Simulation summary

| formula | symmetry | case | method | remark | result |
|---|---|---|---|---|---|
| BiLiTe<sub>2</sub> | R-3m, rhombohedral | - | r²SCAN | - | calculated band gap 1.4 eV |
| B19 RhMo | Pmma, orthorhombic | [100], [001] shear strain component = +1.5% | LDA | - | density of states within about 0.2 eV of the Fermi level 0.769 states/eV per atom; mean Fermi velocity 4.999 10⁵ m/s; energy relative to the unstrained cell 1.420 meV/atom; shear stress 2.165 GPa |
| SnZrO<sub>4</sub> | Pc, monoclinic | - | PBEsol | - | volume 12 Å³ per atom |
| Al<sub>2</sub>MgTe<sub>4</sub> | R-3m, rhombohedral | - | PET-OMat-S+D3(BJ) (machine-learned potential) | - | energy of formation -0.5 eV per atom |
| AlSc3GaN5 | R3m | - | r²SCAN | - | density 4.835 g/cm³; mean distance to the nearest neighbour 2.166 Å; lattice constant a 3.089 Å; lattice constant c 37.61 Å; mean distance from the Al site to its 6 nearest neighbours 2.110 Å |
| AuScBa<sub>2</sub>O<sub>6</sub> | Fm-3m, cubic | - | Hartree-Fock | - | calculated band gap 11.2 eV |
| AcNaSbH | P-6m2, hexagonal | uniaxial strain ∥ [0001]: -1% | PBEsol | without LO-TO splitting | top optical phonon 901 cm⁻¹ |
| Th<sub>3</sub>Te<sub>3</sub>H<sub>3</sub>IBr<sub>2</sub> | Cm, monoclinic | - | vdW-DF-cx | - | calculated smallest direct gap 1.995 eV |
| zinc silicon nitride | R-3m, rhombohedral | - | PET-MAD-S 1.6 (machine-learned potential) | - | shear modulus (Hill average) 116.2 GPa; Young's modulus (Hill average) 301.8 GPa; elastic constant C11 541.5 GPa; elastic constant C12 142.3 GPa; elastic constant C13 84.55 GPa; elastic constant C33 540.0 GPa |
| Ga<sub>3</sub>CuAs<sub>2</sub>Se<sub>2</sub> | P-4m2, tetragonal | under an applied pressure of 3 GPa | PBEsol | without LO-TO splitting | top optical phonon 283 cm⁻¹ |
| InPt<sub>6</sub>Ge | I-42m, tetragonal | - | PBEsol | - | volume 16 Å³ per atom |
| plutonium trichloride | P6<sub>3</sub>/m, hexagonal | +4.5% biaxial strain parallel to (0001), zero out-of-plane strain | SOGGA | - | largest spin moment on one atom 5.011 μB; energy relative to the unstrained cell 19.63 meV/atom; mean in-plane stress, positive in tension 2.777 GPa |
| SnThLi<sub>2</sub>Se<sub>4</sub> | P2/m, monoclinic | (001) in-plane biaxial strain of -2% | r²SCAN | doubtful | mean electronic relative permittivity 8.052; long-wavelength refractive index (mean over directions) 2.838 |
| potassium orthovanadate | I-42m, tetragonal | (001) in-plane biaxial strain of +1% | PBEsol | - | lowest optical phonon at the zone centre (negative if imaginary) 69.12 cm⁻¹; mean electronic relative permittivity 2.613; long-wavelength refractive index (mean over directions) 1.616; birefringence (extraordinary less ordinary index) -0.004 |
| LuCaNaH<sub>6</sub> | P-6, hexagonal | under an applied pressure of 5 GPa | r²SCAN | without LO-TO splitting | top optical phonon 1343 cm⁻¹ |
| ZnAu<sub>2</sub>Ba<sub>2</sub> | Immm, orthorhombic | - | PBEsol | - | volume 28 Å³ per atom |
| ordered Ti<sub>0.5</sub>Zr<sub>1.5</sub>Ga | Fmm2, orthorhombic | - | MACE-MPA-0 (machine-learned potential) | - | bulk modulus 88 GPa |
| In<sub>2</sub>ScYN<sub>4</sub> | P4mm, tetragonal | - | PET-OMAD-S (machine-learned potential) | - | energy of formation -0.9 eV per atom |
| AlTlZnS<sub>3</sub>Te | P1, triclinic | - | PET-OMat-S (machine-learned potential) | - | elastic Debye temperature 223.8 K |
| Al<sub>2</sub>ZnSrO<sub>5</sub> | C2, monoclinic | - | MVS | - | mean electron mass 0.40 electron masses |
| NbVHf<sub>2</sub>N<sub>4</sub> | P3m1, trigonal | - | r²SCAN | - | resistivity at 300 K 90 μΩ cm |
| SrRh2B2N | I4/mmm | at 2.5 GPa | PBEsol | - | volume 12 Å³ per atom |
| Sr<sub>4</sub>GeSe<sub>5</sub> | I4, tetragonal | - | HSE06 | - | calculated band gap 3.1 eV |
| W<sub>2</sub>Ti<sub>2</sub>CN | Imm2, orthorhombic | - | LDA | - | energy of formation -0.7 eV per atom |